We ran optB88-vdW//r2SCAN+rVV10 on the reaction O-H* + RuO4 → O-RuO3(OH)* at a full inhibitor layer of butyltrihydroxysilane (bound by Si(nBu)(OH)3 + H* → SiC4H11O2* + H2O; 2.8 per nm²), less one molecule per cell, on amorphous SiO2 with 4.1 OH per 100 Å² of surface (supercell area of 1.45 nm²) (remark: not checked against measurements; one patch of a glass that a learned potential made; the slab has a lower form) and found that its ΔE‡ relative to the separated reactants is 0.51 eV, its activation energy Ea referenced to the adsorbed state is 1.25 eV, its ETS(inhibited) − ETS(uninhibited), each at its best site is -0.02 eV and its reaction energy with the products still adsorbed, referenced to the separated reactants is 0.21 eV.